Calculated properties

## In4Na2K3I9 (space group No. 139), In vacancy
r2SCAN+rVV10, against HSE06's band edges results
defect's acceptor level, above the valence-band top: 0.36 eV
defect's deepest level, from the nearer band edge: 0.36 eV

## Sn2Ba3Te6 (space group No. 167), H in an interstitial position
r2SCAN, against HSE06's band edges results
defect's acceptor level, above the valence-band top: 0.81 eV
defect's deepest level, from the nearer band edge: 0.63 eV
formation energy of interstitial H⁺ at the valence-band top: 0.84 eV

## Zn3CdS4 (space group No. 31), substitutional P on the S site
r2SCAN+rVV10, against HSE06's band edges results
defect's acceptor level, above the valence-band top: 0.99 eV
defect's deepest level, from the nearer band edge: 0.99 eV
peak energy of the acceptor's emission: 1.71 eV
defect's classical barrier to capture: 2.07 eV

## TlYTe2 (space group R-3m), interstitial H
a hydrogen-like model (on r2SCAN+rVV10's band mass) results
remark: a hydrogen-like estimate
defect's acceptor level, above the valence-band top: 0.01 eV
defect's deepest level, from the nearer band edge: 0.01 eV